[PET-MAD-S 1.6 (machine-learned potential)] monoclinic AlMg6B3S12 (Pm): formation energy from the elements = -1.22 eV per atom
[PBE] CaZn2As2 (P-3m1), (11-20) surface, 4.2 Å film: calculated minimum direct band gap = 1.501 eV
[PBEsol] (11-20) rhombohedral Ga5PAs4 surface (R3m), 7.9-Å-thick slab: surface energy = 0.70 J m⁻²
[PBE] (010) orthorhombic WGeSi surface (Fmm2), 14.0-Å-thick slab: surface energy = 1.90 J m⁻²
[SevenNet-0+D3(BJ) (machine-learned potential)] In3GaTeSe3 (P3m1), Br substituting for Se (site 3 of 3), 1 in 12: substitution energy E_sub = -0.40 eV
[PBEsol] hexagonal BN (P-6m2), nanosheet, N = 2 layers (remark: doubtful): VBM depth below vacuum = 5.95 eV
[vdW-DF] orthorhombic MoWTe4 (Pmma), nanosheet, N = 2 layers: calculated minimum direct band gap = 0.863 eV
[LDA] (11-20) trigonal PtNa2C2 surface (P-3m1), 9.1-Å-thick slab: VBM depth below vacuum = 3.69 eV
[PET-OMat-S (machine-learned potential)] trigonal Sn2CuAu (P-3m1): cell volume per atom = 21.6 Å^3/atom
[r2SCAN] (100) tetragonal Pd2CaAs2 surface (I4/mmm), 4.3-Å-thick slab: average nearest-neighbor distance = 2.522 Å, distance between the top and bottom atomic planes of the slab = 2.559 Å, closest atom–atom distance = 2.440 Å
[PBE+D3(BJ)] BiSb3S6, nanosheet (remark: doubtful): electron affinity = 4.44 eV
[PBE] (101) tetragonal PtRh surface (P4/mmm), 6.8-Å-thick slab: E_vac − E_F = 5.38 eV
[PBEsol] monoclinic Ge2Bi2Se2Te3 (Cm): mean Se NN distance = 2.575 Å
[MACE-MPA-0+D3(BJ) (machine-learned potential)] (11-20) trigonal LuYLa2O6 surface (P3m1), 5.7-Å-thick slab (remark: doubtful: the cell's symmetry or starting geometry may have kept it from a lower structure): surface energy = 1.46 J m⁻²
[PBEsol] chalcopyrite CdSnP2 (I-42d), (110) surface, 8.3 Å film: calculated electronic band gap = 0.85 eV; vs observed: bulk CdSnP2 (I-42d): band gap 1.14 eV
[PBE] orthorhombic Li2K4AsP (Amm2): cell volume per atom = 29.8 Å^3/atom
[LDA] tetragonal Co2CuS4 (I4_1/amd): near-Fermi-level density of states (DOS, window half-width ≈ 0.4 eV) = 0.493 states/eV per atom
[PBEsol] ThCu2Si2 (I4/mmm), Sr substituting for Th, 1 in 5: substitution energy E_sub = 0.87 eV
[PBE] (100) orthorhombic BiInNi2 surface (Pmn2_1), 4.1-Å-thick slab: surface energy = 0.63 J m⁻²
[PBE] Ba3SrNb2O9 (P-3m1), W substituting for Nb, 1 in 4 (remark: doubtful): net spin magnetic moment per cell = 0.499 μ_B, maximum site-projected spin moment = 0.131 μ_B
[rVV10] orthorhombic PtZrSi2 (Pmc2_1), neutral platinum vacancy defect, supercell size: 32 atoms: near-Fermi-level density of states (DOS, window half-width ≈ 0.4 eV) = 0.467 states/eV per atom
[LDA] hexagonal NbSiC2 (P6_3mc), neutral silicon-on-carbon antisite defect (next to 1 Nb and 3 Si), supercell size: 32 atoms: near-Fermi-level density of states (DOS, window half-width ≈ 0.4 eV) = 0.370 states/eV per atom
[PBEsol] (001) orthorhombic Co2MoB4 surface (Immm), 18.5-Å-thick slab: near-Fermi-level density of states (DOS, window half-width ≈ 0.2 eV) = 0.343 states/eV per atom
[rev-vdW-DF2] (11-20) hexagonal WMoN2 surface (P-6m2), 4.3-Å-thick slab (remark: doubtful: it includes the strain energy of another functional's geometry): surface energy = 2.43 J m⁻²
[PBE+D3] (11-20) rhombohedral InLiS2 surface (R3m), 7.5-Å-thick slab: calculated electronic band gap = 2.49 eV; vs observed: bulk InLiS2 (Pna21): band gap 3.54 eV (single crystal)
[optB88-vdW] YNbSe4 (P2/m) (remark: doubtful: it includes the strain energy of another functional's geometry): formation energy from the elements = -1.17 eV per atom
[optB88-vdW] TaNbFe4Al2 (R-3m), (11-20) surface, 4.2 Å film (remark: doubtful): calculated electronic band gap = 0.00 eV
[HSE06@PBE] monoclinic AlGaIn2O6 (Cm): calculated electronic band gap = 3.81 eV
[LAK] ZnGeAs2, (110) film, about 8 Å thick: calculated minimum direct band gap = 1.169 eV
[r2SCAN] cubic Li3OCl (Pm-3m), fluorine dopant on an oxygen site, 1 in every 8 substituted (remark: doubtful): net spin magnetic moment per cell = 0.109 μ_B, maximum site-projected spin moment = 0.000 μ_B
[PBE] (100) marcasite-type RuAs2 surface, 13.6-Å-thick slab: E_vac − E_F = 4.81 eV
[PBEsol] orthorhombic CdNa2SiO4 (Pmm2): formation energy from the elements = -1.67 eV per atom